Simulation summary

DD-r2SCAN run on alpha-quartz silicon dioxide in P3221, Ir-for-Si substitution, lowest-energy structure taken separately for each charge (remark: the supercell may bias an open shell's anisotropy; not checked against measurements) finished: change in formation energy per unit tensile biaxial strain in the (001) plane for charge state -1 with the Fermi level at the valence band maximum = 6 meV/%, strain sensitivity of the defect formation energy under [100] uniaxial tensile stress, signed minimum over orientations (q = -1, Fermi level at VBM) = -47 meV/%, max ∂E_form/∂ε for [100] uniaxial stress, tension positive, maximum taken over orientations, charge state q = -1, ε_F = VBM = 30 meV/%
r2SCAN+rVV10//rev-vdW-DF2 run on CN adsorbed on Si-terminated tetragonal MoSi2(112), surface cell area 1.24 nm² (remark: not checked against measurements; the surface itself rearranges; may be far too high, as forms that rebuild the surface were set aside) finished: coverage-dependent average formation energy per adsorbate, θ = 11.3 nm⁻², relative to CH4, NH3 and H2 in the gas phase = 3.15 eV
r2SCAN meta-GGA run on monoclinic HfO2 in P21/c, Tc on Hf's site, net spin 2 μB at charge -1 and 1 μB at charge -2 (remark: such values missed their lab check) finished: relaxation energy in charge state -1, from the equilibrium geometry of charge state -2 = 0.78 eV, HR factor, q = -1, starting at the q = -2 geometry = 17, effective vibrational energy ħΩ of the charge -1 state along the -1/-2 configuration coordinate = 38 meV, relaxation energy in charge state -2, from the equilibrium geometry of charge state -1 = 0.69 eV, HR factor, q = -2, starting at the q = -1 geometry = 15, effective vibrational energy ħΩ of the charge -2 state along the -1/-2 configuration coordinate = 34 meV
r2SCAN+rVV10 run on H-saturated Si(001)-(2×1) surface, reaction GaCH3(g) + H* → GaH(CH3)* (insertion in a surface bond) at a surface Ge atom next to Si, 2.36 nm² supercell finished: TS bond length of the new Ga-Ge bond = 2.91 Å, TS bond length of the new Ga-H bond = 1.62 Å, saddle-point distance R(Ge···H) of the bond broken in the reaction = 1.99 Å, lower bound on the magnitude of the unstable-mode frequency at the transition state = 547 cm⁻¹
r2SCAN+rVV10//rev-vdW-DF2 run on C2H6* decomposition to 2 CH3* over Si-terminated IrSi(011) in the b < a < c axis convention (remark: not checked against measurements) finished: Δ_rE for separately adsorbed species = -1.23 eV
PBE0-D3(BJ)//ωB97X-D3(BJ) run on gas-phase dissociative electron attachment e⁻ + c-C5HF7 → C5F7⁻ (SMILES FC1=[C]C(F)(F)C(F)(F)C1(F)F) + H, parent molecule: 1,3,3,4,4,5,5-heptafluorocyclopentene (remark: not checked against measurements) finished: reaction threshold energy from thermochemistry at 0 K = 1.67 eV
harmonic transition-state theory on RPBE//rev-vdW-DF2 run on bond scission of adsorbed CH4 that gives CH3* and H* on iridium (211) finished: log₁₀(k_−1/s⁻¹), reverse step, per site with θ = 1 for each reacting adsorbate, T = 300 °C = 5.3, base-10 logarithm of the reactive sticking coefficient at 300 °C = -5.2
optB86b-vdW on r2SCAN geometries run on TaSi2 (tantalum disilicide) in P6222, neutral vacant Si site, Δμ_i ≤ 0 and vacancy E_f ≥ 0 as the only bounds on the rich limits, no limits from other compounds (remark: not checked against measurements) finished: E_f (Ta-rich) = 1.29 eV, E_f (Si-rich) = 1.97 eV
HSE06 on r2SCAN+rVV10 geometries run on a free-standing (0001) film of 3 cation layers cut from wurtzite (P63mc) ZnO, 2×2 cell, with 2 × (OH⁻ added on the positive face and H⁺ added on the negative face) per 36 Å² cell (remark: not checked against measurements; sensitive to the arrangement of H; the k-mesh can miss a band edge) finished: ionization energy at the positive polar face = 4.93 eV, ionisation potential at the negatively polarised face = 5.87 eV, EA (positive polar face) = 2.05 eV, electron affinity (EA) on the face with negative polarisation charge = 2.99 eV, calculated electronic band gap (counting any surface states) = 2.88 eV
rev-vdW-DF2 run on the reaction MoF6* + SiH3* → MoF5* + SiH3F* on Si-terminated Mo3Si(110) (remark: this method puts whole depositions too far uphill) finished: Δ_rE for separately adsorbed species = -1.59 eV
DD-PBE0 run on O-site N in amorphous In-Zn mixed oxide ([In]:[Zn] = 1:5), at an O site with original bond lengths of 2.02, 2.04 and 2.05 Å (Zn–O) and 2.30 Å (In–O) (remark: a learned potential made the glass; not checked against measurements, and a related check on crystals missed; one site in one model) finished: reaction energy for filling the oxygen vacancy with ½N2 (charge state 0 → -1, Fermi level at the CBM, negative if favorable) = -0.24 eV, reaction energy for filling the oxygen vacancy with ½N2 (charge state +2 → -1, Fermi level at the CBM, negative if favorable) = -0.68 eV
r2SCAN+rVV10 run on bare Ru(0001), reaction Ru(EtCp)2 → C14H17Ru* + H* (by C-H scission; Ru(EtCp)2 = bis(ethylcyclopentadienyl)ruthenium) at a full inhibitor layer of diethyl sulfide (bound by Et2S → C2H5S* + C2H5*; 2.5 per nm²), 1.57 nm² cell (remark: an unconfirmed saddle; the inhibitors move aside, over an unknown barrier) finished: Bader charge of the reacting Ru atom at the transition state = 0.11 e, Bader charge of the reacting C atom at the transition state = -0.23 e, Bader charge of the reacting H atom at the transition state = -0.05 e
transition-state theory with Eckart tunneling on r2SCAN-D4//ωB97X-D3(BJ) run on the gas-phase reaction MoOCl4 + SiCl(OSiH3)3 → Mo(OSi(OSiH3)3)Cl5, second reactant: a molecular model of a chloride; surface modeled: silica (remark: not checked against measurements) finished: base-10 logarithm of the limiting high-pressure rate constant k_∞ in cm³ molecule⁻¹ s⁻¹ at 100 °C = -32.1, base-10 logarithm of the limiting high-pressure rate constant k_∞ in cm³ molecule⁻¹ s⁻¹ at 200 °C = -29.0, base-10 logarithm of the limiting high-pressure rate constant k_∞ in cm³ molecule⁻¹ s⁻¹ at 300 °C = -26.9, base-10 logarithm of the limiting high-pressure rate constant k_∞ in cm³ molecule⁻¹ s⁻¹ at 400 °C = -25.4
ωB97M-V/SMD//B3LYP-D4 run on aqueous-phase Si–O bond scission by HF + H3O⁺ in the SiO2 model cluster SiF3-OSi(OSiH3)3, 3 extra explicit H2O, [preassociated etchant] = 1 M, associative mechanism (remark: this method missed its lab check) finished: reactant complex (RC) electronic energy relative to infinitely separated reactants = -38.9 kJ mol⁻¹, electronic energy of TS1 (Si–F bond formation and H transfer) relative to the separated reactants = -28.9 kJ mol⁻¹, electronic energy ΔE of the first intermediate (an adduct) with the separated reactants as zero = -69.5 kJ mol⁻¹, ΔE‡_elec (separated reactants → TS2, Si–O bond formation) = -45.4 kJ mol⁻¹, ΔE_elec of INT2 (adduct) vs. separated reactants = -64.5 kJ mol⁻¹, TS3 electronic energy (H transfer, vs. free reactants) = -67.8 kJ mol⁻¹
ωB97M-V/C-PCM//B3LYP-D4 run on aqueous oxidation of the Si-H bond of Si(SiH3)(PH2)(OH)-H (a cluster model of silicon with phosphorus) by HO2⁻, 3 additional explicit water molecules, 1 M etchant, stepwise oxidation (remark: this method missed its lab check) finished: G(reactant complex) − G(separated reactants) at 25 °C = -15.6 kJ mol⁻¹, ΔG_TS1 relative to the sum of the isolated reactants (Si–O bond making, T = 25 °C) = 10.1 kJ mol⁻¹, Gibbs free energy change for forming the intermediate adduct from the separated reactants at 25 °C = -16.3 kJ mol⁻¹, G(product complex) − G(separated reactants) at 25 °C = -458.4 kJ mol⁻¹
LAK on r2SCAN geometries run on amorphous In-Ga-Zn-O (In:Ga:Zn = 3:2:1), In atom (neighbours O at 2.08, 2.10, 2.17, 2.18 and 2.29 Å; nearest metal In at 3.20 Å; 2.25 Å from the defect) at an O vacancy (charge +1; the missing O was bonded to 3 In and 1 Ga; nearest metals Ga at 1.8 Å, In at 2.3 Å, In at 2.6 Å, In at 2.7 Å and In at 3.7 Å) (remark: not checked against measurements; a learned potential made the glass; the isotropic part lacks core polarization; this form is never the stable one in HSE06) finished: isotropic ¹¹⁵In HFCC = 475 MHz, smallest-magnitude eigenvalue of the In-115 hyperfine matrix = 454 MHz, intermediate-magnitude principal value of the ¹¹⁵In hyperfine tensor = 456 MHz, ¹¹⁵In hyperfine coupling tensor principal component (largest in magnitude) = 514 MHz
ωB97M-V//ωB97X-D3(BJ) run on the gas-phase dissociative electron attachment e⁻ + MgBr(NH2) → MgBr + NH2⁻ (remark: not checked against measurements) finished: reaction threshold energy from thermochemistry at 0 K = 2.92 eV
PBE0-D3(BJ) run on gas-phase reaction Se(SMe)2 → Se(SMe) + SMe finished: initial-state Se-S bond length for the ligand that is lost = 2.182 Å, total Mayer-Wiberg bond order to the leaving ligand = 1.00, reciprocal of the compliance constant of the bond that breaks = 211 N/m, Q_Bader(L), L = leaving ligand, reactant geometry = -0.10 e, D_e to unrelaxed fragments = 224 kJ mol⁻¹
r2SCAN+rVV10 run on amorphous Si3N4 film surface with NH2 and NH site densities of 4.3 and 4.3 nm⁻², respectively, HfCl4 adsorbed on a full inhibitor layer of trichloro(propyl)silane (bound by Si(nPr)Cl3 + H* → SiC3H7Cl2* + HCl; 2.6 per nm²), less one molecule per cell,, 1.16 nm² supercell (remark: not checked against measurements; one patch of a glass that a learned potential made; the slab has a lower form) finished: molecular adsorption energy, E(surface + molecule) − E(surface) − E(molecule) = -0.54 eV
harmonic transition-state theory on optB88-vdW//rev-vdW-DF2 run on *CCHCHCC → *CHCHC + *C2 on the Al-terminated (100) facet of RuAl (remark: the same calculation in rev-vdW-DF2 missed its lab check on barriers) finished: log10 of the rate constant of the forward reaction in s⁻¹ at 200 °C = 3.6, log10 of the rate constant of the forward reaction in s⁻¹ at 300 °C = 5.4, log10 of the rate constant of the forward reaction in s⁻¹ at 400 °C = 6.6, log₁₀(k_−1/s⁻¹), reverse step, per site with θ = 1 for each reacting adsorbate, T = 300 °C = 8.2
ωB97M-V//r2SCAN+rVV10 run on otherwise H-passivated GaN(0001) slab in which one In replaces the nearest like top-layer atom not bonded to the reactive site, reaction NH3(g) + CH3* → NH2* + CH4(g) (exchange with a surface group; the molecule's H atom bonds to the surface group's C atom, and the rest of the molecule stays on the surface) at a surface Ga atom, H on 3 of every 4 surface atoms, including a neighbouring Ga, 1.05 nm² slab cell (remark: not checked against measurements; includes a rearrangement after desorption) finished: E_des of the gaseous product = -0.06 eV
r2SCAN meta-GGA run on SiC in P63mc, Al on Si's site at the Si core of the basal 90° Shockley partial, 4H polytype, Burgers vector 1/3⟨1-100⟩, line along ⟨11-20⟩, glide plane (0001), core structure: glide set, with the double-period reconstruction, one defect per 12.3 Å of line (remark: this method missed its lab check in Si) finished: dislocation binding energy for a Fermi level 0.48 eV above the valence band maximum, positive if attractive = 1.28 eV, dislocation binding energy for a Fermi level 2.4 eV above the valence band maximum, positive if attractive = 0.57 eV
scalar-relativistic MP2 run on an isolated pair of neutral Ti and Mo atoms, lowest electronic state found, spin-unrestricted (remark: unlike r2SCAN's) finished: net unpaired electron count at an internuclear distance of 0.45 Å = 0.00, net unpaired electron count at an internuclear distance of 1.6 Å = 0.00, net unpaired electron count at an internuclear distance of 1.8 Å = 0.00
r2SCAN meta-GGA run on amorphous In-Ga-Zn-O (In:Ga:Zn = 5:1:6), In atom (bonded to 5 O; 2.60 Å from the defect) at interstitial H (charge -1; as a hydroxyl; nearest metals In at 2.6 Å, Zn at 2.6 Å, In at 2.7 Å, Zn at 2.7 Å and In at 2.8 Å) (remark: such values missed their lab check, which had only other elements; a learned potential made the glass; the structure isn't a minimum in HSE06; it may ionize in a larger cell; metals trap two of the electrons, and in HSE06 such forms are almost never as stable as charge +1; the sign means little, as η is near 1) finished: ¹¹⁵In nuclear quadrupole coupling constant (C_Q) = 279 MHz, EFG asymmetry parameter η = 0.90